{"compound": "Ba4SnP", "space_group": "P4/mmm", "method": "PET-MAD-S 1.6 (machine-learned potential)", "elastic tensor component C44 [GPa]": 4.98, "Poisson's ratio ν_H in the Hill approximation": 0.345, "polycrystalline P-wave velocity [km/s]": 2.915, "polycrystalline transverse sound velocity [km/s]": 1.418, "θ_D from the mean sound velocity [K]": 135.6}
{"compound": "tetragonal HfRu4Zn2Ge", "space_group": "P4/mmm, no. 123", "method": "AM05", "D(E) averaged from about 0.2 eV below to about 0.2 eV above E_F [states/eV per atom]": 0.959}
{"compound": "LaPd2Al3", "space_group": "P6/mmm", "method": "HSE06", "remark": "doubtful: it includes the strain energy of another functional's geometry", "formation energy [eV/atom]": -1.00}
{"compound": "monoclinic ordered SrZn2Al0.5In0.5Si", "space_group": "C2, no. 5", "method": "MACE-MPA-0 (machine-learned potential)", "formation energy [eV/atom]": -0.30}
{"compound": "monoclinic ScGaBi2S6", "space_group": "Pm, no. 6", "method": "PBEsol", "calculated min. direct gap [eV]": 0.946}
{"compound": "HfTiSi2O8", "space_group": "I-4m2", "system": "on the lattice of HfSnSi2O8", "method": "PBEsol+DMFT", "maximum PM-phase persistent d-shell moment [Bohr magnetons]": 0.000, "largest unscreened (instantaneous) d-shell local moment [Bohr magnetons]": 1.144}
{"compound": "hexagonal TaIrGe", "space_group": "P-62m, no. 189", "system": "same cell size and shape as TaNiGe", "method": "PBEsol", "D(E) averaged from about 0.2 eV below to about 0.2 eV above E_F [states/eV per atom]": 0.779}
{"compound": "rhombohedral BaPdZn2", "space_group": "R-3m, no. 166", "system": "+1.2% biaxial strain parallel to (0001)", "method": "r2SCAN", "D(E) averaged from about 0.2 eV below to about 0.2 eV above E_F [states/eV per atom]": 0.550, "average Fermi velocity [10⁵ m/s]": 5.275, "strain energy E_s [meV atom⁻¹]": 3.105, "avg. in-plane stress (+ = tension) [GPa]": 1.725}
{"compound": "tetragonal ordered Ba0.8Sr0.2O", "space_group": "I4/m, no. 87", "method": "WC", "formation energy [eV/atom]": -2.86}
{"compound": "hexagonal Ti2RuMoN4", "space_group": "P-6m2, no. 187", "system": "same cell size and shape as Ti2NbMoN4", "method": "OFR2", "D(E) averaged from about 0.2 eV below to about 0.2 eV above E_F [states/eV per atom]": 0.570}
{"compound": "rhombohedral BaCuZn2", "space_group": "R-3m, no. 166", "method": "HSE06", "average volume per atom [Å3/atom]": 24.6}
{"compound": "TiNb2Ir9", "space_group": "P-3m1", "method": "r2SCAN", "average volume per atom [Å3/atom]": 14.7}